Computed values

Calculations on SrCa₃Pt (Pm3̄m, No. 221) with PET-OMAD-S (machine-learned potential) yield a volume of 36 Å³ per atom.
With r2SCAN meta-GGA, we obtain for RbCdSbBr₃Cl₃ (P1, No. 1) (-0.8% [100] uniaxial strain) a volume of 35 Å³ per atom.